DFT results

Mg3Sb2 (R-3c) by r²SCAN+rVV10 shifted to the HSE06 gap -> refractive index perpendicular to the c axis at 589 nm 4.01, refractive index along the c axis at 589 nm 4.22
GaYCl$_{4}$ (C2/c) by r²SCAN+rVV10 shifted to the HSE06 gap -> index of refraction at 589 nm almost perpendicular to the ab-plane 1.91, real part of the refractive index for E ∥ b at 589 nm 1.92, refractive index at 589 nm in a direction 4° from the a axis 1.96
WNa$_{2}$Te$_{4}$O$_{12}$ (C2/c) by r²SCAN shifted to the HSE06 gap -> real part of the refractive index for E ∥ b at 589 nm 2.11, refractive index at 589 nm in a direction 7° from the a axis 2.14, index of refraction at 589 nm almost perpendicular to the ab-plane 2.22
La4NiO8 (Cmmm) by r²SCAN+U shifted to the HSE06 gap -> refractive index at 589 nm for light polarized along a 2.45, real part of the refractive index for E ∥ b at 589 nm 2.68, refractive index along the c axis at 589 nm 2.42
GaInHgTe$_{4}$ (I$\bar{4}$) by r²SCAN shifted to the HSE06 gap + spin-orbit coupling -> refractive index perpendicular to the c axis at 589 nm 3.93, refractive index along the c axis at 589 nm 3.88
PaBeSrN$_{3}$ (P2$_{1}$/m) by r²SCAN shifted to the HSE06 gap -> refractive index at 589 nm in a direction 38° from the a axis 2.33, n(589 nm) at 50° from c 2.62, real part of the refractive index for E ∥ b at 589 nm 2.64
Aurivillius-phase Ti$_{4}$Bi$_{4}$CaO$_{15}$ (Cmc2$_{1}$) by r²SCAN shifted to the HSE06 gap -> refractive index at 589 nm for light polarized along a 2.41, real part of the refractive index for E ∥ b at 589 nm 2.45, refractive index along the c axis at 589 nm 2.39
Mg4Te3Se (P-4m2) by r²SCAN+rVV10 shifted to the HSE06 gap -> refractive index perpendicular to the c axis at 589 nm 2.35, refractive index along the c axis at 589 nm 2.37
K2Zn(SO4)2 (P21/c) by r²SCAN shifted to the HSE06 gap -> real part of the refractive index for E ∥ b at 589 nm 1.56, index of refraction at 589 nm almost perpendicular to the ab-plane 1.57, refractive index at 589 nm in a direction 3° from the a axis 1.57
ZnPaBaP$_{3}$ (P2$_{1}$/m) by r²SCAN+rVV10 shifted to the HSE06 gap -> n(589 nm) at 26° from c 3.53, real part of the refractive index for E ∥ b at 589 nm 4.53, refractive index at 589 nm in a direction 41° from the a axis 4.41
MoP$_{2}$O$_{7}$ (P2$_{1}$) by r²SCAN+U shifted to the HSE06 gap -> n(589 nm) at 7° from c 1.85, real part of the refractive index for E ∥ b at 589 nm 1.97, refractive index at 589 nm nearly normal to the bc plane 2.24
InTlI$_{2}$ (Amm2) by r²SCAN shifted to the HSE06 gap + spin-orbit coupling -> refractive index at 589 nm for light polarized along a 3.60, real part of the refractive index for E ∥ b at 589 nm 3.26, refractive index along the c axis at 589 nm 3.30
V$_{2}$IrS$_{6}$ (P$\bar{1}$) by r²SCAN+rVV10 shifted to the HSE06 gap -> RI at 589 nm (vibration direction 35° from b) 3.24, refractive index at 589 nm in a direction 28° from the a axis 4.26, n(589 nm) at 53° from c 4.41
TiCaO$_{3}$ (P2$_{1}$/c) by r²SCAN shifted to the HSE06 gap -> n(589 nm) at 12° from c 1.99, refractive index at 589 nm in a direction 43° from the a axis 2.03, real part of the refractive index for E ∥ b at 589 nm 2.03; vs measured: TiCaO3 (perovskite, optically isometric): refractive index = 2.38 (at 589 nm, stabilised by a few per cent calcium aluminate in solid solution)
Sr$_{5}$Si$_{2}$As$_{6}$ (Pbam) by r²SCAN+rVV10 shifted to the HSE06 gap -> refractive index at 589 nm for light polarized along a 3.33, real part of the refractive index for E ∥ b at 589 nm 3.36, refractive index along the c axis at 589 nm 3.33
FrHCl6 (C2/m) by r²SCAN+rVV10 shifted to the HSE06 gap -> real part of the refractive index for E ∥ b at 589 nm 1.58, n(589 nm) at 31° from c 1.67, refractive index at 589 nm in a direction 27° from the a axis 2.28
RhK$_{6}$F$_{12}$ (P$\bar{1}$) by r²SCAN shifted to the HSE06 gap -> refractive index at 589 nm in a direction 36° from the a axis 1.45, n(589 nm) at 36° from c 1.54, RI at 589 nm (vibration direction 33° from b) 1.65
BaF3 (Pmmn) by r²SCAN shifted to the HSE06 gap -> refractive index at 589 nm for light polarized along a 1.51, real part of the refractive index for E ∥ b at 589 nm 1.94, refractive index along the c axis at 589 nm 1.49
Bi2FeF8 (C2/m) by r²SCAN+U shifted to the HSE06 gap -> n(589 nm) at 15° from c 1.76, real part of the refractive index for E ∥ b at 589 nm 1.77, refractive index at 589 nm in a direction 34° from the a axis 1.78
FrGeF$_{5}$ (Imma) by r²SCAN shifted to the HSE06 gap -> refractive index at 589 nm for light polarized along a 1.46, real part of the refractive index for E ∥ b at 589 nm 1.45, refractive index along the c axis at 589 nm 1.45
Cs$_{2}$B$_{2}$S$_{7}$ (C2/c) by r²SCAN+rVV10 shifted to the HSE06 gap -> n(589 nm) at 9° from c 1.96, real part of the refractive index for E ∥ b at 589 nm 1.98, refractive index at 589 nm nearly normal to the bc plane 2.28
V$_{4}$CrLi$_{3}$O$_{8}$ (C2/m) by r²SCAN+U shifted to the HSE06 gap -> refractive index at 589 nm in a direction 48° from the a axis 0.30, n(589 nm) at 3° from c 1.66, RI at 589 nm (vibration direction 37° from b) 2.33
C13H10CuN2O6 (P-1) by r²SCAN+rVV10 shifted to the HSE06 gap -> refractive index at 589 nm in a direction 45° from the a axis 1.55, n(589 nm) at 36° from c 1.97, RI at 589 nm (vibration direction 48° from b) 2.05
Zn$_{3}$Cs$_{4}$F$_{10}$ (Cmce) by r²SCAN shifted to the HSE06 gap -> refractive index at 589 nm for light polarized along a 1.52, real part of the refractive index for E ∥ b at 589 nm 1.53, refractive index along the c axis at 589 nm 1.52